Co2ThGe2 (I4/mmm, tetragonal), (103) surface plane; DFT (r2SCAN); adsorption energy of H by r2SCAN: -0.21 eV; adsorption energy of O by r2SCAN: -1.45 eV; adsorption energy of H less that of O by r2SCAN: 1.23 eV
Pd7Se2 (P21/c, monoclinic), (012) surface plane; DFT (r2SCAN); adsorption energy of H by r2SCAN: -0.46 eV
Mn4N3 (I4/mmm, tetragonal), (100) surface plane; DFT (r2SCAN); adsorption energy of H by r2SCAN: -0.22 eV; adsorption energy of N by r2SCAN: -1.17 eV; adsorption energy of H less that of N by r2SCAN: 0.96 eV
Ta6S (C2/c, monoclinic), (001) surface plane; DFT (r2SCAN); adsorption energy of H by r2SCAN: -1.268 eV
MnPt5 (Cmmm), (131) surface; DFT (r2SCAN); adsorption energy of H by r2SCAN: -0.58 eV; adsorption energy of OOH by r2SCAN: 3.718 eV; adsorption energy of H less that of OOH by r2SCAN: -4.30 eV
AuNb (Cmme, orthorhombic), (001) surface plane; DFT (r2SCAN); adsorption energy of H by r2SCAN: 0.04 eV; adsorption energy of N by r2SCAN: 2.55 eV; adsorption energy of H less that of N by r2SCAN: -2.505 eV
GdYPt (Pnma), (001) surface; DFT (r2SCAN); adsorption energy of H by r2SCAN: -0.79 eV
Zr5O2N4 (C2/m, monoclinic), (131) surface plane, slab: large; DFT (r2SCAN); adsorption energy of H by r2SCAN: -0.562 eV
Zr6NiGa2 (P-62m), (11-20) surface; DFT (r2SCAN); adsorption energy of H by r2SCAN: -1.25 eV
NiU (I213, cubic), (110) surface plane; DFT (r2SCAN); adsorption energy of H by r2SCAN: -0.79 eV; adsorption energy of S by r2SCAN: -3.033 eV; adsorption energy of H less that of S by r2SCAN: 2.24 eV
Ni3Zr2 (Cmcm, orthorhombic), (010) surface plane, slab: large; DFT (r2SCAN); adsorption energy of H by r2SCAN: -0.87 eV
Zr6NiAl2 (P-62m), (11-20) surface; DFT (r2SCAN); adsorption energy of H by r2SCAN: -1.36 eV
Hf2ScSb (Cmcm, orthorhombic), (010) surface plane, slab: large; DFT (r2SCAN); adsorption energy of H by r2SCAN: -0.11 eV
ZnNiU (P-62m, hexagonal), (11-21) surface plane; DFT (r2SCAN); adsorption energy of H by r2SCAN: -0.64 eV; adsorption energy of S by r2SCAN: -2.54 eV; adsorption energy of H less that of S by r2SCAN: 1.89 eV
AlIr2O6 (P42/mnm), (110) surface, slab: large; DFT (r2SCAN); adsorption energy of H by r2SCAN: -1.98 eV; adsorption energy of CH3 by r2SCAN: -0.84 eV; adsorption energy of H less that of CH3 by r2SCAN: -1.15 eV
Hf2CN (R-3m), (10-14) surface; DFT (r2SCAN); adsorption energy of H by r2SCAN: 0.126 eV